Computed values

We ran PBEsol on the (110) surface plane of ordered Sn0.5Ge0.5Te (P4/mmm) (film thickness 9.1 Å) and found that its calculated Eg is 0.00 eV.